At the r2SCAN+U level, CaMnFe4O8 in R3m shows a gain of the lowest order found, collinear or not, over the try's own of 0.0 meV per magnetic atom, a gain of a non-collinear order with the crystal held of 0.0 meV per magnetic atom, a gain of a non-collinear order over the lowest collinear one of 0.0 meV per magnetic atom, a gain of a non-coplanar order over the lowest flat or collinear one of 0.0 meV per magnetic atom, a lead of the lowest order, collinear or not, over parallel spins of 132 meV per magnetic atom and a magnetisation with spins free to turn of 0.00 T.
According to DFT-r2SCAN, the ScNi4Si2 (201) surface in P42/mnm (NM calculation) has a work function of 4.42 eV.
At the DFT-HSE06 level, Ag2ReCl6 in R-3 shows a calculated band gap of 2.53 eV.
At the DFT-r2SCAN level, La2MoO6 in P-3 shows a shear modulus of 60 GPa and a Young's modulus of 157 GPa.
At the PBEsol+DMFT at 600 K with a fixed double counting, paramagnetic level, PbInTiS4 in Pnma (double counting: fixed, bands: pbesol, kelvin: 600) shows a paramagnet's gap by DMFT of 0.0 eV, a mass enhancement by DMFT of 1.60, an electronic heat capacity coefficient γ by DMFT, per formula unit of 18.9 mJ/(mol K²), a paramagnet's largest lasting local moment along one axis by DMFT of 0.57 μB and a largest instantaneous local moment along one axis by DMFT of 1.56 μB.
According to PBEsol+DMFT at 600 K with a fixed double counting, paramagnetic, Fe5GeSi4 in R-3m (double counting: fixed, bands: pbesol, kelvin: 600) has a paramagnet's gap by DMFT of 0.0 eV, a mass enhancement by DMFT of 1.50, an electronic heat capacity coefficient γ by DMFT, per formula unit of 16.3 mJ/(mol K²), a paramagnet's largest lasting local moment along one axis by DMFT of 0.45 μB and a largest instantaneous local moment along one axis by DMFT of 1.70 μB.
According to r2SCAN+rVV10, the Li3CaCuTe3 (001) surface in P21/m has a surface energy of 0.33 J/m².
According to DFT-r2SCAN, Nb5Ru4B in Cmcm has a volume of 14.9 Å³ per atom.
According to DFT-r2SCAN, Ti2Zn3Sn in Cmcm has a formation energy of -0.27 eV per atom.
At the r2SCAN+rVV10 level, MnRu2Se5 in Cmc21 shows a volume of 18.7 Å³ per atom.
According to PBEsol+DMFT at 600 K with a fixed double counting, Ni4Pd3Cu in P4/mmm (double counting: fixed, bands: pbesol, kelvin: 600) has a magnetic ions' share of the states at the poorer edge of the gap by DMFT, taken as 0 if there is no gap or a wide band sets it of 0.00 %.
According to DFT-r2SCAN, Hf3ZrCrFeAl6 in P3m1 has a volume of 16.9 Å³ per atom.
At the r2SCAN+rVV10 level, Cr2WSe5 in P3m1 shows a calculated band gap of 0.11 eV.
At the DFT-r2SCAN level, NiGa2ZrN4 in P3m1 shows a largest atomic moment of 1.48 μB, a magnetisation of 0.00 T, a size of the spin polarisation at Fermi level of 100 % and a lead of parallel spins over the best other order of -21 meV per magnetic atom.
At the r2SCAN+rVV10 level, Sn2WO7 in Pmma shows a calculated least direct gap of 2.80 eV.
According to r2SCAN+rVV10, CuPt3CrS5 in P1 (remark: the magnetic order is undecided) has a net magnetic moment of 0.00 μB per atom.